DFT results

r2SCAN+rVV10 predicts that Pr3Si2S8Br in C2/c (remark: 4f moments left out) has a net magnetization of 0.0 μB/atom.

r2SCAN meta-GGA gives lanthanum zinc titanate in No. 14 a net magnetization of 0.0 μB/atom.

r2SCAN+U predicts that CuCd2P2O8 in No. 14 has a net magnetization of 0.0 μB/atom.

r2SCAN meta-GGA gives HgTh2 in No. 140 a net magnetization of 0.0 μB/atom.

r2SCAN+rVV10 predicts that TlTe2 in No. 63 has a net magnetization of 0.0 μB/atom.

r2SCAN meta-GGA gives Sn3PdK in No. 107 a net magnetization of 0.0 μB/atom.

r2SCAN meta-GGA predicts that Al4CdSb4Te in No. 160 has a net magnetization of 0.0 μB/atom.

r2SCAN meta-GGA gives LiHf4N5 in Immm a net magnetization of 0.0 μB/atom.